Q: What does the study of doping limits (r²SCAN, against HSE06's band edges) give for monoclinic Li₆N₃Y [C2/m]?
A: The E_CBM − E_pin for n-type doping is 1.12 eV.

Task: estimate the DFT (r2SCAN) result for tetragonal B₄Bi₂NaTa₁₁ [I4̄m2].
Answer: E_f -0.4 eV per atom

Q: What does hybrid DFT (HSE06) give for Mg9(CN2)7(OH)2F2 [P-3m1]?
A: The calculated energy gap is 1.4 eV.

Task: estimate the DFT (r2SCAN) result for Ba3Cu2O6 [I4/mmm].
Answer: E_f -1.9 eV per atom

Q: What does DFT (r2SCAN) give for tetragonal Al₂Ir₂PtSbTa₃ [I4̄m2]?
A: The magnetic moment per atom is 0.0 μ_B/atom.

Task: estimate the DFT (r2SCAN) result for Y2BeAlBO7 [P21].
Answer: E_f -3.4 eV per atom

Q: What does DFT (r2SCAN) give for the (01-12) surface of Ni31Si12 [P321] (no spin)?
A: The surface energy per unit area is 2.2 J/m^2.

Q: What does the study of doping limits (r²SCAN+rVV10, against HSE06's band edges) give for orthorhombic GeTe₄Zr [Cmc2₁]?
A: The E_CBM − E_pin for n-type doping is -0.31 eV and the E_pin(p-type) − E_VBM is -0.62 eV.

Task: estimate the r²SCAN+rVV10 result for tetragonal BrPSn [P4₁].
Answer: K0 21 GPa

Q: What does DFT (r2SCAN) give for an orthorhombic As₃BGa₂(010) slab [Cmc2₁]?
A: The surface energy per unit area is 0.7 J/m^2.

Task: estimate the r²SCAN+rVV10 result for SnSiF6 [R-3].
Answer: K0 31 GPa

Q: What does a calculation of effective masses (r²SCAN on HSE06's structure, without spin-orbit coupling) give for K2LaTh5O11N [P21/m]?
A: The smallest principal value of the conduction-band effective mass tensor is 0.62 m0, the electron density-of-states effective mass is 0.97 m0, the energy separation to the next conduction band at the CBM is 0.27 eV, the minimum energy separation to the next conduction band for states near the CBM is 0.23 eV, the absolute CBM offset between spin channels is 0.00 eV and the avg. mh* is 3.84 m0.